We ran r2SCAN+rVV10 with HSE06 band edges on the hexagonal SrAgP(10-10)/cubic ScNiSb(100) heterojunction and found that its valence band offset (SrAgP relative to ScNiSb) is -0.122 eV and its conduction band offset (SrAgP relative to ScNiSb) is 0.461 eV.